{"formula": "Sr3Ga3Al(20-1) surface", "sg": "C2/m, #12", "case": "Sr termination above Sr and SrGa", "xc": "r²SCAN", "azimuthally averaged tensile surface stress [N/m]": 1.0}
{"formula": "Ba2SrTeO6", "sg": "R-3, #148", "case": "oxygen self-interstitial (O_i), optimal growth conditions for forming the defect", "xc": "r²SCAN with HSE06 band edges", "formation energy with the Fermi level at midgap [eV]": 2.42}
{"formula": "BaTi0.905Sn0.095O3", "sg": "Pm-3m", "case": "random alloy", "xc": "r²SCAN", "remark": "The cell didn't keep the structure that is given, since the atoms of one kind of site moved 0.12 Å together, so its values are those of a distorted form", "average length of the titanium–oxygen bonds in this structure [angstrom]": 2.01, "average length of the tin–oxygen bonds in this structure [angstrom]": 2.07}
{"formula": "CdZnSn2As4", "sg": "I-4", "case": "(110) surface, ending in As over CdSn, from the bulk band edges", "xc": "HSE", "ionization potential (IP) [eV]": 5.2}